DFT results

With DFT-PBEsol, we obtain for tetragonal Cd$_4$KSb$_3$ (space group P4/mmm) a bulk modulus of 25 GPa. Calculations on tetragonal PdCoMn$_4$Ta$_6$ (space group I4/mmm) with DFT-r2SCAN yield a density of 13.91 g/cm³, an average nearest-neighbor distance of 2.642 angstrom, an a of 4.309 angstrom, a c-axis lattice parameter of 18.91 angstrom and an average first-shell bond length around the Ta site of 2.780 angstrom.